Simulation summary

When the Σ67 (776)[1-10] symmetric tilt grain boundary in bcc W is calculated with r2SCAN, the closest W-W approach is 2.43 Å.